Computed values

Q: What does r2SCAN+rVV10 give for SiC [P63/mmc, hexagonal] (remark: doubtful: it includes the strain energy of another functional's geometry)?
A: The relative total energy (P63mc phase taken as zero) is 839.9 meV/atom.

Q: What does DFT (PBEsol) give for ScYN2 [P4/mmm]?
A: The stiffness matrix element C44 is 141.2 GPa.